First-principles data

When Mg(OH)2·H2O (No. 1) is calculated with a switching path (energies and Berry phases in r²SCAN+rVV10), the intrinsic ferroelectric switching field Esw is 318.0 MV/cm.